Computed values

Within GGA-PBEsol, 5-atom Sn cluster on H-covered Si(100)-(2×1), each dimer atom bearing one H (lowest total energy among the structures sampled, no cluster-surface reaction) (remark: the same calculation in r2SCAN+rVV10 missed its lab check; rests on an intact structure that is metastable against reacting with the surface) is found to have an energy to split into adsorbed clusters of 3 and 2 atoms of 2.36 eV.